Relaxed structures from a DFT study of a Ge dangling bond (backed by three Si) near the interface of SiO2 on relaxed Si0.75Ge0.25(001)

They can include metastable forms and reference structures, such as a clean host or a free molecule. Learned potentials proposed many of the starting structures, and made any amorphous part.

A reaction's end (Ge24H5O72Si112, charge +1), relaxed in r2SCAN:
213
Lattice="10.9898 0 0 0 10.9898 0 0.0872 0.6446 30.3031" pbc="T T T"
O 10.611 5.259 0.131
H 4.172 8.615 0.221
O 10.913 0.383 0.288
O 3.493 0.033 0.36
O 5.031 9.061 0.446
Ge 6.648 1.21 0.561
Ge 1.694 7.268 0.551
Si 4.687 4.694 0.687
Si 6.572 6.249 0.705
Si 0.936 1.56 0.821
Si 9.879 10.189 0.76
Si 9.485 4.37 0.892
Si 2.715 0.44 1.808
Si 5.801 8.158 1.835
Si 5.591 2.907 1.939
Si 2.884 5.678 1.893
Si 0.116 8.506 1.92
Si 8.236 0.194 2.053
Si 10.808 2.98 2.19
Si 8.195 5.671 2.269
Si 1.548 9.83 3.23
Si 4.141 1.621 3.272
Si 1.435 4.334 3.276
Si 4.203 7.064 3.278
Si 9.689 7.154 3.318
Si 6.938 9.698 3.282
Si 9.534 1.554 3.493
Si 6.931 4.151 3.474
Ge 5.489 0.13 4.618
Ge 0.072 0.136 4.671
Si 2.793 2.972 4.669
Ge 5.511 5.621 4.715
Ge 0.049 5.703 4.676
Si 8.332 8.448 4.723
Si 2.858 8.464 4.651
Si 8.276 2.904 4.893
Ge 6.869 1.491 6.146
Ge 1.438 1.581 6.078
Si 4.118 4.288 6.121
Si 9.682 4.319 6.129
Ge 6.946 7.044 6.089
Ge 1.457 7.099 6.071
Si 4.16 9.786 6.088
Si 9.676 9.79 6.115
Si 5.539 8.438 7.449
Si 2.809 0.172 7.459
Si 0.052 2.946 7.473
Si 5.495 2.92 7.483
Si 2.788 5.681 7.472
Si 8.311 5.667 7.49
Si 0.047 8.435 7.48
Si 8.312 11.141 7.491
Si 4.139 1.559 8.838
Si 9.663 1.569 8.818
Si 1.431 4.294 8.822
Si 6.928 4.271 8.813
Si 4.16 7.07 8.802
Si 9.652 7.064 8.832
Si 1.443 9.79 8.826
Si 6.928 9.775 8.816
Si 8.315 2.932 10.186
Si 2.804 2.951 10.189
Ge 11.008 5.641 10.196
Ge 5.52 5.659 10.173
Si 2.817 8.429 10.193
Si 8.283 8.436 10.182
Ge 0.049 11.167 10.207
Ge 5.543 11.162 10.2
Ge 1.453 1.603 11.623
Ge 6.953 1.587 11.619
Si 4.148 4.292 11.582
Si 9.641 4.266 11.607
Ge 1.438 7.027 11.588
Ge 6.913 7.064 11.589
Si 4.171 9.78 11.586
Si 9.629 9.779 11.56
Si 8.28 5.651 12.941
Si 10.973 8.394 12.893
Si 0.044 2.967 13.013
Si 5.551 3.006 12.962
Si 2.787 5.607 12.988
Si 5.504 8.419 12.981
Si 2.86 11.177 12.951
Si 8.332 11.152 12.974
Si 1.378 9.781 14.139
Si 4.255 1.595 14.299
Si 9.658 1.593 14.335
Si 4.084 7.043 14.313
Si 9.655 6.979 14.286
Si 6.969 9.74 14.29
Si 1.442 4.27 14.435
Si 6.876 4.406 14.361
Si 8.287 3.021 15.632
Si 2.647 8.419 15.561
Si 8.338 8.372 15.647
Ge 0.078 11.138 15.634
Si 2.827 2.825 15.748
Ge 5.677 11.171 15.659
Ge 0.062 5.722 15.812
Ge 5.468 5.81 15.796
Ge 3.749 10.143 16.707
Si 2.01 0.819 16.844
Si 10.117 9.337 16.845
Si 7.109 1.581 17.003
Si 0.881 7.701 16.964
Si 4.201 4.234 17.084
Si 6.889 7.25 17.147
Ge 9.747 4.138 17.182
H 10.756 3.072 17.63
O 8.359 0.96 17.899
O 7.526 6.118 18.121
O 3.269 5.073 18.191
O 6.315 8.397 18.187
H 3.94 9.739 18.157
Si 5.466 2.622 18.276
O 9.723 9.758 18.397
O 1.838 0.675 18.507
O 1.112 7.599 18.613
O 4.338 1.498 18.691
Si 8.732 5.419 18.934
Si 8.834 10.936 19.062
O 0.86 5.115 19.317
Si 2.893 1.509 19.418
O 2.228 2.961 19.386
Si 2.353 4.536 19.419
O 9.752 6.59 19.44
O 6.091 3.136 19.681
Si 0.364 6.617 19.66
Si 6.456 9.07 19.657
O 7.471 10.319 19.68
O 9.718 0.713 20.198
O 5.002 9.593 20.18
O 8.077 4.736 20.259
Si 6.622 4.211 20.742
O 5.535 5.403 20.837
O 6.992 8.002 20.77
O 3.126 1.066 20.942
O 2.962 4.92 20.857
O 3.793 7.383 20.879
O 0.758 6.941 21.188
Si 4.111 5.891 21.404
Si 4.188 8.864 21.386
Si 10.252 11.296 21.675
O 2.862 9.651 21.843
O 9.932 9.721 21.829
O 0.844 0.477 21.964
Si 2.428 11.195 22.109
O 6.77 3.456 22.155
Si 6.732 8.039 22.374
O 5.258 8.692 22.618
Si 0.439 6.658 22.74
O 9.428 1.121 22.8
O 6.847 6.54 22.946
O 4.049 5.852 23.017
O 10.938 5.16 23.118
O 10.118 7.497 23.13
Si 9.439 8.937 23.141
O 7.829 8.919 23.156
O 2.98 0.596 23.579
O 1.753 7.004 23.632
O 4.985 2.248 23.748
Si 6.349 3.094 23.664
Si 9.053 1.835 24.197
Si 3.1 6.333 24.236
O 7.484 2.145 24.284
O 9.897 3.182 24.324
Si 10.038 4.767 24.409
Si 7.046 5.873 24.404
O 6.213 4.485 24.493
O 8.606 5.505 24.546
O 9.931 9.599 24.497
Si 3.922 1.4 24.612
O 2.772 5.043 25.138
O 3.894 7.404 25.157
O 3.004 2.443 25.43
O 9.385 0.935 25.493
O 6.499 6.938 25.513
O 4.645 11.435 25.729
O 10.833 5.144 25.764
Si 10.083 10.514 25.775
O 0.683 10.69 26.018
Si 3.143 3.867 26.16
Si 5.132 7.515 26.197
O 5.232 9.058 26.7
O 4.597 4.056 26.847
Si 4.49 10.463 27.017
O 9.418 9.818 27.085
Si 10.569 5.098 27.341
O 2.918 10.243 27.325
O 2.156 3.894 27.417
Si 1.441 10.859 27.428
O 4.865 6.603 27.515
O 9.078 5.629 27.706
O 1.398 1.418 27.827
O 10.71 3.585 27.953
Si 5.129 5.07 27.979
O 0.657 6.122 28.016
O 6.695 4.699 28.126
Si 1.186 2.945 28.26
O 5.072 11.082 28.443
Si 10.054 9.525 28.535
O 0.625 10 28.535
Si 7.945 5.42 28.83
O 10.079 7.977 28.955
O 4.422 4.902 29.433
Si 0.288 6.953 29.352
O 7.387 6.812 29.505
H 7.38 2.332 29.573
O 9.236 10.322 29.682
O 1.549 3.048 29.828
O 8.543 4.472 30.024
Si 5.045 11.331 30.049
H 2.781 8.947 30.276

A reaction's end (Ge24H5O72Si112, charge +1), relaxed in r2SCAN:
213
Lattice="10.9898 0 0 0 10.9898 0 0.0872 0.6446 30.3031" pbc="T T T"
O 10.595 5.244 0.124
O 10.903 0.38 0.263
O 5.276 9.117 0.428
O 3.486 10.942 0.381
Ge 1.704 7.296 0.537
Ge 6.61 1.229 0.564
Si 4.692 4.706 0.693
Si 6.572 6.26 0.714
Si 0.94 1.53 0.846
Si 9.851 10.206 0.772
Si 9.482 4.349 0.906
Si 5.773 8.221 1.73
Si 2.718 0.396 1.815
Si 5.578 2.917 1.947
Si 2.881 5.695 1.884
Si 0.1 8.51 1.912
Si 8.203 0.21 2.057
Si 10.814 2.965 2.198
Si 8.193 5.659 2.264
Si 4.21 7.102 3.235
Si 1.53 9.821 3.241
Si 4.137 1.608 3.269
Si 1.44 4.337 3.265
Si 9.683 7.146 3.313
Si 6.937 9.665 3.273
Si 9.522 1.549 3.495
Si 6.917 4.158 3.479
Ge 5.497 0.115 4.605
Si 2.853 8.452 4.643
Ge 0.06 0.136 4.676
Si 2.792 2.97 4.661
Ge 5.494 5.647 4.691
Ge 0.048 5.699 4.669
Si 8.334 8.45 4.721
Si 8.265 2.906 4.891
Ge 6.861 1.485 6.139
Ge 1.433 1.582 6.072
Si 4.12 4.295 6.105
Si 9.676 4.318 6.124
Ge 6.941 7.044 6.079
Ge 1.454 7.094 6.067
Si 4.154 9.785 6.077
Si 9.673 9.783 6.119
Si 5.533 8.437 7.44
Si 2.806 0.17 7.451
Si 0.045 2.944 7.468
Si 5.491 2.922 7.472
Si 2.785 5.675 7.465
Si 8.304 5.666 7.482
Si 0.046 8.43 7.479
Si 8.305 11.138 7.486
Si 4.135 1.56 8.829
Si 9.657 1.566 8.812
Si 1.427 4.292 8.816
Si 6.924 4.268 8.806
Si 4.156 7.067 8.795
Si 9.646 7.062 8.827
Si 1.442 9.788 8.821
Si 6.92 9.773 8.811
Si 2.799 2.948 10.182
Si 8.309 2.929 10.18
Ge 11.002 5.638 10.19
Ge 5.515 5.656 10.166
Si 2.814 8.426 10.188
Si 8.276 8.434 10.176
Ge 0.044 11.163 10.2
Ge 5.537 11.162 10.193
Ge 1.448 1.599 11.616
Ge 6.947 1.583 11.614
Si 4.143 4.29 11.576
Si 9.636 4.264 11.6
Ge 1.434 7.025 11.583
Ge 6.907 7.061 11.582
Si 4.167 9.778 11.581
Si 9.624 9.776 11.555
Si 8.274 5.649 12.934
Si 10.967 8.39 12.888
Si 2.853 11.174 12.945
Si 0.039 2.963 13.005
Si 5.545 3.004 12.957
Si 2.782 5.605 12.984
Si 5.5 8.415 12.976
Si 8.325 11.148 12.97
Si 1.374 9.778 14.135
Si 4.247 1.594 14.294
Si 9.653 1.589 14.328
Si 4.081 7.041 14.31
Si 9.647 6.975 14.281
Si 6.963 9.733 14.288
Si 1.435 4.266 14.428
Si 6.871 4.405 14.355
Si 8.283 3.02 15.623
Si 2.642 8.415 15.558
Si 8.33 8.363 15.649
Ge 0.072 11.135 15.628
Si 2.818 2.824 15.744
Ge 5.668 11.166 15.652
Ge 0.055 5.718 15.807
Ge 5.466 5.808 15.795
Ge 3.741 10.14 16.706
Si 2.002 0.817 16.838
Si 10.113 9.332 16.836
Si 7.103 1.578 16.987
Si 0.873 7.695 16.956
Si 4.197 4.232 17.077
Ge 9.74 4.133 17.179
Si 6.888 7.239 17.157
H 10.748 3.07 17.634
O 8.354 0.956 17.884
O 7.518 6.113 18.147
O 3.28 5.068 18.204
O 6.314 8.387 18.202
H 3.932 9.737 18.158
Si 5.462 2.618 18.26
O 9.72 9.751 18.392
O 1.829 0.681 18.507
O 1.099 7.592 18.609
O 4.338 1.489 18.678
Si 8.726 5.4 18.945
Si 8.83 10.933 19.043
O 0.867 5.107 19.33
Si 2.896 1.504 19.407
O 2.241 2.959 19.412
Si 2.363 4.534 19.429
O 9.747 6.565 19.468
O 6.067 3.132 19.678
Si 0.362 6.607 19.658
Si 6.463 9.071 19.661
O 7.472 10.324 19.679
O 9.714 0.714 20.181
O 5.013 9.597 20.198
O 8.073 4.706 20.273
Si 6.615 4.184 20.748
O 7.011 8.017 20.787
O 3.139 1.05 20.932
O 2.967 4.926 20.871
O 5.546 5.391 20.874
O 3.813 7.385 20.902
O 0.772 6.948 21.184
Si 4.119 5.888 21.42
Si 4.207 8.867 21.404
Si 10.25 11.289 21.648
O 9.927 9.715 21.814
O 2.881 9.65 21.877
O 0.842 11.452 21.936
Si 2.425 11.193 22.092
O 6.741 3.4 22.155
Si 6.752 8.047 22.387
O 5.278 8.699 22.64
Si 0.455 6.669 22.733
O 9.438 1.111 22.787
O 4.047 5.857 23.037
O 6.869 6.544 22.952
O 10.98 5.168 23.13
O 10.116 7.486 23.118
Si 9.456 8.932 23.131
O 7.847 8.923 23.189
O 2.934 0.633 23.572
O 1.76 7.049 23.633
Si 6.368 3.066 23.681
O 5.033 2.175 23.836
Si 9.097 1.837 24.182
Si 3.104 6.378 24.24
O 7.532 2.154 24.305
O 9.954 3.174 24.303
Si 10.071 4.762 24.41
Si 7.068 5.856 24.396
O 6.223 4.474 24.48
O 8.625 5.476 24.537
O 10.006 9.589 24.478
Si 3.853 1.426 24.623
O 3.915 7.456 25.148
O 2.765 5.123 25.185
O 2.968 2.527 25.388
O 9.453 0.932 25.475
O 6.52 6.925 25.51
O 10.848 5.134 25.773
Si 10.121 10.501 25.757
O 4.4 11.404 25.813
O 0.74 10.681 26.032
Si 3.154 3.923 26.168
Si 5.156 7.497 26.189
O 5.252 9.053 26.714
O 4.622 4.068 26.826
O 9.455 9.822 27.07
Si 4.574 10.456 27.083
Si 10.581 5.084 27.354
O 2.204 3.927 27.453
O 4.862 6.601 27.501
O 2.892 10.072 27.524
Si 1.367 10.907 27.479
O 9.088 5.598 27.71
O 1.542 1.444 27.81
O 10.755 3.558 27.941
Si 5.145 5.067 27.986
O 0.662 6.114 28.026
O 6.71 4.7 28.108
Si 1.241 2.975 28.29
H 2.851 9.442 28.277
O 5.053 11.096 28.472
Si 10.016 9.517 28.554
O 0.596 10.038 28.571
Si 7.954 5.408 28.844
O 10.085 7.969 28.927
O 4.432 4.904 29.428
Si 0.291 6.944 29.373
O 7.394 6.8 29.501
H 7.369 2.363 29.594
O 9.207 10.326 29.68
O 1.575 3.026 29.851
O 8.551 4.451 30.023
Si 5.076 11.242 30.146
H 2.792 8.947 30.235

A reaction's end (Ge24H5O72Si112, charge +1), relaxed in HSE06:
213
Lattice="10.9898 0 0 0 10.9898 0 0.0872 0.6446 30.3031" pbc="T T T"
H 2.694 8.314 0.019
O 10.587 5.289 0.15
H 2.928 9.956 0.137
O 10.948 0.343 0.339
O 5.311 9.12 0.442
O 3.427 10.764 0.385
Ge 6.6 1.26 0.572
Ge 1.671 7.298 0.571
Si 4.674 4.735 0.708
Si 6.572 6.258 0.746
Si 0.946 1.548 0.831
Si 9.86 10.194 0.797
Si 9.486 4.375 0.911
Si 5.786 8.221 1.755
Si 2.871 5.713 1.91
Si 2.654 0.431 1.96
Si 5.564 2.943 1.954
Si 0.078 8.499 1.952
Si 8.2 0.215 2.057
Si 10.825 2.983 2.189
Si 8.196 5.657 2.289
Si 4.204 7.117 3.248
Si 4.175 1.618 3.301
Si 1.444 4.341 3.279
Si 6.948 9.669 3.287
Si 1.49 9.803 3.303
Si 9.674 7.142 3.351
Si 9.518 1.569 3.484
Si 6.916 4.16 3.494
Ge 5.514 0.106 4.628
Ge 0.034 0.158 4.701
Si 2.788 2.971 4.674
Ge 0.05 5.694 4.688
Ge 5.49 5.656 4.697
Si 2.86 8.456 4.671
Si 8.332 8.454 4.744
Si 8.269 2.911 4.899
Ge 1.432 1.588 6.089
Si 4.123 4.298 6.112
Si 9.676 4.32 6.138
Ge 6.937 7.048 6.093
Ge 1.454 7.094 6.084
Si 4.155 9.791 6.098
Si 9.666 9.787 6.14
Ge 6.87 1.49 6.154
Si 2.807 0.176 7.464
Si 5.494 2.929 7.479
Si 0.045 2.951 7.482
Si 2.788 5.675 7.475
Si 8.305 5.67 7.491
Si 0.048 8.437 7.491
Si 5.533 8.44 7.454
Si 8.306 11.141 7.505
Si 4.137 1.569 8.834
Si 9.661 1.571 8.822
Si 1.429 4.295 8.825
Si 6.927 4.273 8.812
Si 4.156 7.071 8.802
Si 9.646 7.067 8.832
Si 1.445 9.791 8.829
Si 6.921 9.775 8.822
Si 8.313 2.935 10.182
Si 2.802 2.953 10.187
Ge 11.004 5.645 10.194
Ge 5.519 5.661 10.17
Si 2.817 8.43 10.191
Si 8.278 8.438 10.181
Ge 0.05 11.169 10.207
Ge 5.538 11.168 10.197
Ge 1.454 1.603 11.623
Ge 6.951 1.59 11.614
Si 4.147 4.295 11.577
Si 9.639 4.268 11.601
Ge 1.437 7.031 11.585
Ge 6.91 7.065 11.589
Si 4.169 9.782 11.582
Si 9.628 9.78 11.554
Si 8.28 5.65 12.935
Si 10.97 8.397 12.886
Si 2.861 11.175 12.948
Si 0.042 2.972 13.005
Si 5.549 3.01 12.953
Si 2.787 5.609 12.98
Si 5.5 8.423 12.976
Si 8.332 11.153 12.963
Si 1.378 9.781 14.132
Si 4.255 1.598 14.288
Si 9.656 1.595 14.32
Si 4.08 7.048 14.306
Si 9.653 6.983 14.273
Si 6.971 9.742 14.276
Si 1.441 4.274 14.422
Si 6.876 4.403 14.351
Si 8.289 3.017 15.619
Si 2.639 8.419 15.554
Si 8.338 8.375 15.63
Ge 0.08 11.143 15.615
Ge 5.681 11.177 15.642
Si 2.826 2.829 15.727
Ge 0.059 5.726 15.796
Ge 5.47 5.81 15.78
Ge 3.75 10.15 16.686
Si 2.015 0.827 16.821
Si 10.118 9.344 16.825
Si 7.11 1.584 16.994
Si 0.871 7.702 16.956
Si 4.199 4.233 17.063
Si 6.897 7.246 17.128
Ge 9.758 4.13 17.163
H 10.768 3.063 17.605
O 8.344 0.966 17.909
O 7.551 6.114 18.084
H 3.943 9.746 18.138
O 3.276 5.065 18.176
O 6.32 8.383 18.172
Si 5.459 2.623 18.252
O 9.722 9.77 18.372
O 1.839 0.689 18.481
O 4.334 1.494 18.647
O 1.091 7.59 18.603
Si 8.734 5.402 18.915
Si 8.832 10.931 19.055
O 0.871 5.106 19.3
Si 2.901 1.508 19.393
O 2.245 2.961 19.382
Si 2.365 4.535 19.407
O 9.752 6.559 19.445
Si 6.459 9.052 19.641
O 6.053 3.14 19.666
Si 0.361 6.598 19.654
O 7.48 10.294 19.669
O 9.716 0.698 20.196
O 8.06 4.71 20.222
O 5.006 9.576 20.159
Si 6.612 4.195 20.728
O 2.97 4.925 20.842
O 6.986 7.984 20.753
O 3.153 1.059 20.911
O 5.538 5.392 20.859
O 3.802 7.381 20.891
O 0.753 6.915 21.183
Si 4.112 5.887 21.41
Si 4.202 8.864 21.378
Si 10.28 11.312 21.669
O 2.886 9.663 21.839
O 0.874 0.497 21.926
O 9.974 9.744 21.864
O 6.78 3.429 22.13
Si 2.453 11.208 22.088
Si 6.739 8.038 22.356
O 5.274 8.7 22.604
Si 0.441 6.659 22.74
O 9.483 1.158 22.793
O 6.855 6.55 22.948
O 4.034 5.842 23.02
O 10.94 5.171 23.147
O 10.129 7.509 23.121
O 7.838 8.929 23.111
Si 9.442 8.941 23.143
O 2.991 0.621 23.559
Si 6.376 3.079 23.645
O 1.754 7.007 23.629
O 5.019 2.228 23.743
Si 9.085 1.847 24.191
Si 3.094 6.333 24.239
O 7.514 2.135 24.262
O 9.903 3.203 24.349
Si 10.04 4.786 24.437
Si 7.052 5.874 24.399
O 6.243 4.472 24.467
O 9.869 9.565 24.537
Si 3.94 1.403 24.603
O 8.612 5.528 24.558
O 2.767 5.051 25.151
O 3.891 7.4 25.158
O 3.041 2.462 25.418
O 9.422 0.944 25.48
O 6.487 6.926 25.507
O 4.636 11.429 25.726
O 10.82 5.152 25.8
Si 10.073 10.507 25.781
O 0.682 10.633 25.999
Si 3.153 3.876 26.166
Si 5.13 7.513 26.194
O 5.228 9.059 26.682
O 4.594 4.081 26.868
Si 4.494 10.459 27.015
O 9.407 9.864 27.113
O 2.922 10.259 27.339
O 2.156 3.876 27.414
Si 10.566 5.102 27.377
Si 1.433 10.847 27.401
O 4.874 6.617 27.519
O 9.075 5.621 27.747
O 1.361 1.411 27.772
O 10.72 3.592 27.991
Si 5.128 5.092 28.002
O 0.653 6.126 28.048
O 6.689 4.705 28.158
Si 1.188 2.927 28.251
O 5.08 11.077 28.437
Si 10.055 9.548 28.549
O 0.63 10.014 28.535
Si 7.939 5.419 28.867
O 10.077 7.998 28.945
Si 0.273 6.974 29.37
O 4.419 4.94 29.454
O 7.386 6.804 29.545
H 7.327 2.381 29.58
O 9.248 10.336 29.704
O 1.591 2.967 29.815
O 8.542 4.466 30.053
Si 5.175 11.199 30.053

A reaction's end (Ge24H5O72Si112, charge +1), relaxed in HSE06:
213
Lattice="10.9898 0 0 0 10.9898 0 0.0872 0.6446 30.3031" pbc="T T T"
H 2.959 8.302 0.073
O 10.473 5.448 0.153
O 10.906 0.335 0.337
O 5.218 9.092 0.439
O 3.492 10.933 0.406
Ge 6.586 1.192 0.548
Si 4.693 4.693 0.7
Si 6.566 6.253 0.73
Ge 1.404 7.054 0.69
Si 0.948 1.511 0.824
Si 9.837 10.186 0.82
Si 9.464 4.396 0.925
Si 5.766 8.225 1.729
Si 2.723 0.398 1.817
Si 5.572 2.891 1.944
Si 2.909 5.655 1.948
Si 0.033 8.522 2.032
Si 8.181 0.216 2.065
Si 10.832 2.986 2.156
Si 8.157 5.647 2.307
Si 4.129 1.606 3.282
Si 1.421 4.321 3.306
Si 4.206 7.129 3.253
Si 6.926 9.667 3.282
Si 1.548 9.827 3.267
Si 9.633 7.121 3.389
Si 9.519 1.576 3.467
Si 6.886 4.133 3.494
Ge 5.488 0.112 4.614
Ge 0.043 0.149 4.665
Si 2.79 2.958 4.684
Ge 5.473 5.636 4.698
Ge 0.035 5.688 4.708
Si 2.849 8.456 4.673
Si 8.299 8.458 4.757
Si 8.261 2.901 4.894
Ge 6.859 1.478 6.145
Ge 1.418 1.575 6.085
Si 4.106 4.293 6.124
Si 9.659 4.305 6.146
Ge 6.915 7.037 6.098
Ge 1.448 7.093 6.089
Si 4.151 9.788 6.098
Si 9.665 9.793 6.123
Si 2.797 0.168 7.464
Si 0.035 2.937 7.483
Si 5.488 2.92 7.477
Si 2.776 5.672 7.484
Si 8.291 5.662 7.494
Si 0.035 8.437 7.486
Si 5.519 8.434 7.46
Si 8.3 11.136 7.498
Si 4.129 1.561 8.833
Si 9.649 1.561 8.825
Si 1.417 4.286 8.827
Si 6.917 4.263 8.816
Si 4.145 7.066 8.809
Si 9.636 7.064 8.829
Si 1.435 9.786 8.83
Si 6.916 9.768 8.82
Si 2.795 2.946 10.189
Si 8.304 2.926 10.187
Ge 10.992 5.638 10.194
Ge 5.509 5.653 10.173
Si 2.806 8.426 10.195
Si 8.27 8.43 10.183
Ge 0.04 11.161 10.209
Ge 5.531 11.16 10.196
Ge 1.446 1.596 11.623
Ge 6.941 1.581 11.619
Si 4.139 4.287 11.582
Si 9.629 4.26 11.606
Ge 1.429 7.022 11.586
Ge 6.902 7.055 11.59
Si 4.161 9.777 11.584
Si 9.62 9.772 11.558
Si 8.267 5.638 12.941
Si 10.964 8.389 12.888
Si 0.037 2.964 13.008
Si 5.542 3.002 12.96
Si 2.78 5.602 12.984
Si 5.492 8.413 12.975
Si 8.324 11.145 12.968
Si 2.853 11.172 12.95
Si 1.373 9.775 14.132
Si 4.245 1.594 14.296
Si 9.649 1.588 14.323
Si 4.074 7.041 14.31
Si 9.647 6.97 14.271
Si 6.962 9.729 14.277
Si 1.44 4.264 14.428
Si 6.865 4.393 14.366
Si 8.285 3.007 15.631
Si 2.635 8.416 15.554
Si 8.331 8.358 15.625
Ge 0.075 11.137 15.615
Ge 5.669 11.163 15.641
Si 2.828 2.829 15.747
Ge 0.052 5.713 15.795
Ge 5.453 5.802 15.796
Ge 3.739 10.144 16.696
Si 2.007 0.825 16.826
Si 10.111 9.329 16.81
Si 0.864 7.691 16.944
Si 7.096 1.565 16.991
Si 4.189 4.237 17.107
Si 6.901 7.224 17.131
Ge 9.759 4.121 17.173
H 10.778 3.061 17.615
O 8.32 0.929 17.906
O 7.547 6.086 18.088
H 3.941 9.742 18.149
O 3.254 5.045 18.23
O 6.337 8.367 18.175
Si 5.466 2.616 18.269
O 9.714 9.739 18.359
O 1.825 0.695 18.486
O 4.308 1.517 18.65
O 1.083 7.59 18.591
Si 8.738 5.393 18.927
Si 8.832 10.904 19.048
Si 2.88 1.513 19.404
O 2.2 2.956 19.439
O 0.864 5.138 19.397
O 9.738 6.571 19.447
Si 2.345 4.531 19.471
O 6.119 3.062 19.684
Si 0.345 6.642 19.674
Si 6.477 9.016 19.651
O 7.497 10.259 19.695
O 9.748 0.682 20.156
O 8.077 4.693 20.238
O 5.02 9.525 20.169
Si 6.641 4.143 20.742
O 7 7.928 20.749
O 5.537 5.318 20.824
O 3.166 1.035 20.907
O 2.962 4.904 20.907
O 3.836 7.331 20.963
O 0.697 7.075 21.186
Si 4.235 8.828 21.409
Si 4.15 5.826 21.45
Si 10.299 11.308 21.636
O 2.929 9.639 21.867
O 9.893 9.769 21.869
O 0.898 11.411 21.909
Si 2.482 11.182 22.091
O 6.798 3.406 22.162
Si 6.755 7.955 22.35
O 5.324 8.681 22.619
O 9.558 1.219 22.737
Si 0.546 6.815 22.765
O 6.787 6.458 22.936
O 10.978 5.346 23.133
O 4.136 5.734 23.065
O 7.888 8.746 23.143
Si 9.456 9.023 23.218
O 10.423 7.776 23.391
O 1.936 7.045 23.546
O 3.02 0.632 23.552
Si 6.439 3.032 23.684
O 5.027 2.281 23.808
O 9.638 3.423 24.031
Si 9.114 1.93 24.103
O 7.512 1.959 24.227
Si 3.183 6.303 24.24
Si 10.02 4.921 24.36
Si 7.102 5.892 24.416
O 9.613 9.876 24.546
Si 3.944 1.413 24.621
O 6.473 4.406 24.553
O 8.7 5.82 24.557
O 2.74 5.061 25.158
O 3.948 7.373 25.175
O 3.013 2.462 25.416
O 9.706 1.26 25.452
O 6.511 6.921 25.525
O 4.623 11.435 25.748
O 10.802 4.998 25.768
Si 10.094 10.726 25.778
O 0.706 10.581 25.974
Si 3.124 3.875 26.164
Si 5.17 7.519 26.22
O 5.269 9.066 26.691
O 4.569 4.103 26.854
Si 4.508 10.454 27.037
O 9.395 10.169 27.136
Si 10.52 4.978 27.337
O 2.933 10.173 27.314
O 2.126 3.861 27.411
Si 1.467 10.804 27.379
O 4.908 6.625 27.549
O 1.406 1.37 27.734
O 9.043 5.531 27.715
O 10.692 3.487 27.97
Si 5.109 5.085 28.009
O 0.594 6.02 28.021
Si 1.185 2.872 28.236
O 6.656 4.658 28.197
Si 10.046 9.621 28.499
O 0.644 10.002 28.531
O 5.048 11.079 28.455
O 10.044 8.02 28.672
Si 7.925 5.372 28.866
Si 0.152 6.976 29.225
O 4.377 4.936 29.451
O 7.406 6.773 29.538
H 7.378 2.362 29.61
O 9.254 10.252 29.747
O 1.559 2.943 29.798
H 2.479 9.123 29.884
O 8.57 4.449 30.05
Si 5.049 11.208 30.091
